| formula | symmetry | system | theory | remark | result |
|---|---|---|---|---|---|
| magnesium beryllium cadmium sulfide (MgBeCd4S6) | Cm | using the MgBeHg4S6 cell parameters | DFT-HSE06 | - | calculated band gap 2.87 eV |
| intermetallic PdAg | Fd-3m | - | DFT-HSE06 | - | density of states within about 0.2 eV of the Fermi level 0.316 states/eV per atom |
| Pd2Ni2In2BiSb | Pm | - | DFT-r2SCAN | - | calculated band gap 0.00 eV |
| Al4InP2Sb3 | Imm2 | +1.5% uniaxial strain along [001] | DFT-PBEsol | - | hole mass (harmonic mean over directions) 0.189 m_e; energy relative to the unstrained cell 1.070 meV/atom; uniaxial stress, positive in tension 0.888 GPa |
| sodium chromium oxide (Na3CrO4) | I-42m | - | DFT-r2SCAN | - | largest spin moment on one atom 0.957 μB |
| Ti4Mn2Ir4NiPtAl4 | I-42m | - | AM05 | - | calculated band gap 0.00 eV |
| La2AsSe | P4/mmm | - | DFT-HSE06 | - | calculated band gap 0.00 eV |
| Hf2GeSiO8 | I-4 | - | WC | doubtful: it includes the strain energy of another functional's geometry | formation energy -2.90 eV/atom |
| intermetallic Mg5Zn3 | Cmmm | using the Mg5Au3 cell parameters | DFT (LDA) | - | density of states within about 0.2 eV of the Fermi level 0.344 states/eV per atom |
| scandium gallium nitride (Sc5GaN6) | C2/m | +3% equibiaxial strain in (001), other strain components zero | DFT-PBEsol | doubtful: two programs disagree under PBEsol | energy relative to the unstrained cell 30.15 meV/atom |
| LiNbO3-type ZnTiO3 | R3c | +3.6% uniaxial strain along [0001], other dimensions held | DFT-HSE06 | - | mean distance to the nearest neighbour 1.888 Å; shortest distance from Zn to its first shell of neighbours 2.051 Å; longest distance from Zn to its first shell of neighbours 2.249 Å |
| RbBrCl2 | R-3m | +2% biaxial strain in the (0001) plane, other dimensions held | DFT (LDA) | - | calculated band gap 2.28 eV |
| Ga3AlN2Sb2 | Pm | - | PET-OMat-S (machine-learned potential) | - | bulk modulus 45 GPa |
| InGaPSb | P3m1 | - | DFT (LDA) | - | volume 26.2 Å³/atom |
| LaPt2SbAs | P4/nmm | - | r2SCAN+SOC | - | density of states within about 0.2 eV of the Fermi level 0.311 states/eV per atom |
| rubidium silver carbide (RbAgC2) | P42/mmc | using the CsAgC2 cell parameters | HSE06+BSE | - | median energy of the optical transitions 4.928 eV |